{"compound": "titanium tantalum silicide (TiTa2Si6)", "space_group": "C222", "method": "PBEsol+DMFT", "largest paramagnetic-state d-shell local moment at long times [μB]": 0.066, "largest instantaneous d-shell magnetic moment [μB]": 1.628, "ratio of the quasiparticle effective mass to the band mass": 1.034}
{"compound": "Zr-Pd-Au compound ZrPd2Au", "space_group": "I4/mmm", "method": "PBEsol+DMFT", "largest paramagnetic-state d-shell local moment at long times [μB]": 0.000, "largest instantaneous d-shell magnetic moment [μB]": 0.726, "ratio of the quasiparticle effective mass to the band mass": 1.006}
{"compound": "iron aluminum silicide (Fe2Al3Si)", "space_group": "Fd-3m", "system": "Fe-site Au, sublattice concentration 1/8", "method": "PBEsol+DMFT", "largest paramagnetic-state d-shell local moment at long times [μB]": 0.331, "largest instantaneous d-shell magnetic moment [μB]": 1.676}
{"compound": "hafnium zirconium cobalt antimonide (Hf3Zr3CoSb2)", "space_group": "P-62m", "method": "PBEsol+DMFT", "largest paramagnetic-state d-shell local moment at long times [μB]": 0.128, "largest instantaneous d-shell magnetic moment [μB]": 1.444}
{"compound": "La-Ir-Ni-Zn compound La3IrNi2Zn3", "space_group": "P-62m", "system": "(10-10) surface, d_slab = 6.2 Å", "method": "PBEsol+DMFT", "largest paramagnetic-state d-shell local moment at long times [μB]": 0.044, "largest instantaneous d-shell magnetic moment [μB]": 0.969, "ratio of the quasiparticle effective mass to the band mass": 1.070}
{"compound": "NiBiF5", "space_group": "C2/c", "system": "Fe substituting for Ni, 1 in 4", "method": "PBEsol+DMFT", "remark": "not the ground state", "largest paramagnetic-state d-shell local moment at long times [μB]": 3.889, "largest instantaneous d-shell magnetic moment [μB]": 3.902}
{"compound": "barium chromium oxide (Ba3CrO5)", "space_group": "I4/mcm", "method": "PBEsol+DMFT", "largest paramagnetic-state d-shell local moment at long times [μB]": 1.845, "largest instantaneous d-shell magnetic moment [μB]": 2.216}
{"compound": "copper indium manganese selenide (Cu2InMnSe4)", "space_group": "I-42m", "system": "In-site Mg, sublattice concentration 1/4", "method": "PBEsol+DMFT", "largest paramagnetic-state d-shell local moment at long times [μB]": 4.166, "largest instantaneous d-shell magnetic moment [μB]": 4.253}